Simulation summary

aqueous oxidation of the Si-Si bond of Si(OH)-Si at a corner of a ten-atom cage cut from silicon and capped with H, as on a (111) face (a cluster model of silicon) by H2SO5, nonconcerted oxidation, 3 additional explicit H₂O, 1 M preformed etchant complex | ωB97M-V/C-PCM//B3LYP-D4 (remark: this method missed its lab check) | reactant-complex free energy at 25 °C, referenced to the free reactants 14.8 kJ/mol | ΔG_IM relative to the sum of the isolated reactants (adduct intermediate, T = 25 °C) 87.3 kJ/mol | relative Gibbs energy of TS2 at 25 °C (forming Si–O, breaking Si–Si and O–O, 2 H transfers, separated reactants = 0) 99.2 kJ/mol | Gibbs free energy of the product complex relative to the separated reactants at 25 °C -491.4 kJ/mol
thermal ALD of Rh on Rh(111) using Rh(Me-amd)(CO)2 and CH3CH2OH, doses: 10 Pa for 2 s then 100 Pa for 10 s, with 5 s purges, Me-amd: N,N'-dimethylacetamidinate | a mean-field microkinetic model on rev-vdW-DF2 (worse than guessing on published processes) (remark: this model missed its lab check; the model has no sink for the precursor's carbon, so any that stays limits growth; no growth of Rh, with solid C favoured; that may be false, as this functional puts deposition too far uphill) | net GPC (Rh, 200 °C) 0.0063 atoms/nm²
zinc-blende ZnS (space group F-43m), Sc on Zn's site, net spin 0 μB at charge +1 and 1 μB at charge 0 | HISS (remark: such barriers missed their lab check, and real ones can be far lower) | classical electron-capture energy barrier from the crossing of the configuration-coordinate curves, initial charge +1 0.08 eV | activation barrier for capture of an electron at charge +1, Marcus model 0.07 eV
aqueous cleavage of the Si-Br bond of Si(SiH3)3-Br (a cluster model of silicon after a halogen's etch) by water (helped by F⁻), plus 3 explicit H2O, etchant conc. 1 M, proceeding associatively | r2SCAN-D4/SMD//B3LYP-D4 (remark: this method missed its lab check; the change with temperature is unreliable; rough, as its top isn't a saddle) | lg(k/s⁻¹) per bond from Eyring theory at 80 °C and c(etchant) = 1 mol/L 7.6
cubic BAs (space group F-43m), Si on B's site next to a vacancy of B, in its lowest form at each charge | DFT (r2SCAN) (remark: not checked against measurements) | lowest principal value of the elastic dipole tensor for q = -2, E_F = E_VBM (positive = expansive) 8.3 eV | intermediate principal value of the elastic dipole tensor (positive = expansive) for charge state -2, Fermi level at the VBM 10.8 eV | maximum principal elastic dipole, charge -2, E_F − E_VBM = 0 (positive for expansion) 11.0 eV
TiSi2 (space group Fddd), randomly placed Cl atoms on Si sites, 2.9 per 100 lattice sites, or 4% of the Si sites | DFT (PBEsol) | typical Cl–Cl nearest-neighbor distance 4.85 Å | typical separation of Cl from its nearest Ti neighbour 2.47 Å | typical separation of Cl from its nearest Si neighbour 2.70 Å | typical Ti–Ti nearest-neighbor distance 3.16 Å | typical separation of Ti from its nearest Si neighbour 2.53 Å | typical Si–Si nearest-neighbor distance 2.50 Å
W (space group Im-3m), Au on W's site at the 1/2⟨111⟩ 71° mixed dislocation, Burgers vector 1/2⟨111⟩, line along ⟨111⟩, glide plane (110), one defect per 8.2 Å of line | DFT (PBEsol) (remark: the same calculation in r2SCAN missed its lab check) | binding energy to the dislocation (positive = attractive) 1.36 eV
O2 on the bare rhenium (0001) surface, coverage 0.95 per nm², reacted: split into 2 × O (on Re), 1 O-O bond opened | vdW-DF2 (remark: the same calculation in r2SCAN+rVV10 missed its lab check; other products may be lower) | adsorption energy with surface reaction, referenced to the gas-phase molecule (exothermic negative) -7.01 eV